{"compound": "orthorhombic GeSc₂Se₂Te₂", "space_group": "No. 44", "method": "DFT (PBE)", "calculated band gap [eV]": 0.4}
{"compound": "In2GaAlN4", "space_group": "R3m", "system": "(11-20) surface, 6.7 Å film", "method": "DFT (PBEsol)", "EA [eV]": 4.5}